crystal & space group & case & method & remark & result & measured \\
\hline
Sc3Al2N5 & R-3m & Ge_{Al}, 1 in 8 & DFT (PBE) & - & calculated widest gap near the Fermi level 0.311 eV; calculated gap between filled and empty levels 0.000 eV & - \\
(11-20)-oriented HfTaN2 surface & P-6m2 & 4.5 Å film & CHGNet 0.3.0 (machine-learned potential) & - & surface energy 1.2 J/m2 & - \\
zinc & - & (0001) slab, about 7 Å thick, with Ag for the outermost Zn & RPBE & doubtful & density of states within about 0.2 eV of the Fermi level 0.245 states/eV per atom & - \\
InGaP2 & Pmn21 & (100) surface, 8.0 Å film & HSEsol & - & ionization potential 5.9 eV & - \\
(100)-oriented magnesium metasilicate surface & C2/m & 18.5 Å film & HSE06@PBE & - & calculated band gap 6.4 eV & bulk MgSiO3 (enstatite, Pbca): band gap = 8.8 eV (300 K, normal-incidence specular reflectance) \\
MgZnSn2O6 & R3 & - & r2SCAN+D3(BJ) & - & volume 11 Å³/atom & - \\
TlAg & Pm-3m & - & DFT (PBE) & - & volume 24 Å³/atom & - \\
(001)-oriented B1 barium oxide surface & - & 5.5 Å film & SCAN & doubtful: it includes the strain energy of another functional's geometry & surface energy 0.3 J/m2 & - \\
Li2Ag2Cl3Br & R3m & - & DFT (PBEsol) & without LO-TO splitting & highest zone-center phonon 347 cm-1 & - \\
(001)-oriented FeB-type hafnium monosilicide surface & - & 10.3 Å film & DFT-LDA & - & density of states within about 0.2 eV of the Fermi level 0.620 states/eV per atom & - \\
GaAlN2 & Pmn21 & (100) surface, 7.9 Å film & DFT-LDA & - & ionization potential 6.0 eV & - \\
InGaAl3As5 & R3m & - & HSEsol & - & calculated widest gap near the Fermi level 1.039 eV; calculated gap between filled and empty levels 1.039 eV & - \\
YScAlN3 & P3m1 & neutral Y_{Sc}, 24-atom cell, from the pure elements & SevenNet-0 (machine-learned potential) & - & formation energy 0.8 eV & - \\
Zn5Se3Te2 & Imm2 & - & DFT (PBEsol) & doubtful & static dielectric constant 11 & - \\
Pt2HgSe3 & P-3m1 & Au_{Pt} (6-fold site), 25% Au & DFT-LDA & - & density of states within about 0.4 eV of the Fermi level 0.271 states/eV per atom & - \\
WV2MoO10 & P-4 & - & LAK & - & largest spin moment on one atom 1.012 μB & - \\
ZrPt2Se3Te3 & Cm & ultrathin sheet, 1 layer & rev-vdW-DF2 & doubtful & electron affinity 4.6 eV & - \\
(11-20)-oriented silver chromium disulfide surface & R3m & 7.1 Å film & DFT-LDA & - & magnetic moment 0.8 μB/atom & - \\
Ta3WC2 & P3m1 & - & DFT (PBE) & - & density of states within about 0.4 eV of the Fermi level 0.316 states/eV per atom & - \\
Li2TaNbO6 & R-3 & (11-20) surface, 10.3 Å film & DFT (PBEsol) & - & ionization potential 7.1 eV & - \\
WMoTe4 & Cm & sheet, 2 layers & r2SCAN+rVV10 & doubtful & electron affinity 3.9 eV & - \\
Ti3Co20B6 & Fm-3m & neutral B-on-Co antisite (14-fold site), 29-atom cell & DFT (PBE) & - & largest shift of a host atom 0.105 Å & - \\
Sb2Te3 & R-3m & sheet, 2 layers & PBEsol+D3(BJ) & - & cleavage energy 0.8 J/m2 & - \\
GeSiN2O & P2_1 & - & DFT (PBEsol) & - & lattice constant a 5.372 Å; lattice constant b 4.987 Å; lattice constant c 5.389 Å & - \\
Zr8C7N & Fm-3m & - & WC & doubtful: it includes the strain energy of another functional's geometry & energy of mixing from ZrN and ZrC in the Fm-3m structure -22.76 meV/atom & - \\
CuO & P42/mmc & (101) surface, 10.1 Å film & DFT (PBEsol) & - & work function 5.5 eV & CuO (C2/c): work function = 5.34 eV (photoelectric threshold of semiconductor, surface possibly not fully clean) \\
Ga2Al2As3Sb & Pmm2 & - & DFT (PBEsol) & - & volume 24 Å³/atom & - \\
BaSrTiVO6 & Pmmm & - & WC & - & volume 12 Å³/atom & - \\
Ba2ZrTaO6 & Cmmm & - & DFT (r2SCAN) & - & lattice constant a 5.869 Å; lattice constant b 5.870 Å; lattice constant c 8.309 Å & - \\
BiSb3Se2Te4 & Cm & ultrathin sheet, 2 layers & PBE+D3(BJ) & - & electron effective mass 0.09 m_e & - \\
IrCu & R-3m & - & r2SCAN+rVV10 & - & density of states within about 0.2 eV of the Fermi level 1.131 states/eV per atom; mean Fermi velocity 3.803 10⁵ m/s & - \\
(010)-oriented Ti3MoCN surface & Imm2 & 6.3 Å film & PBE+rVV10L & - & density of states within about 0.2 eV of the Fermi level 0.644 states/eV per atom & - \\